{"compound": "YSbAs2", "space_group": "Pm", "method": "HSE06", "computed band gap [eV]": 0.0}
{"compound": "K3Nd2PrS6", "space_group": "C2/m", "method": "HSE06", "remark": "4f levels left out", "computed band gap [eV]": 3.1}
{"compound": "Ba2La3Cu2CmO10", "space_group": "Amm2", "method": "HSE06", "computed band gap [eV]": 3.4}
{"compound": "CoF12P2", "space_group": "P-1", "method": "HSE06", "computed band gap [eV]": 5.3}
{"compound": "Br6LiNa2Np", "space_group": "R3", "method": "HSE06", "computed band gap [eV]": 3.7}
{"compound": "Bi2F11Zr", "space_group": "Ibam", "method": "HSE06", "computed band gap [eV]": 0.0}
{"compound": "TiTaMo", "space_group": "C2/m", "method": "r2SCAN", "computed band gap [eV]": 0.0}
{"compound": "As2CdCs2Rb2", "space_group": "R-3m", "method": "HSE06", "computed band gap [eV]": 1.1}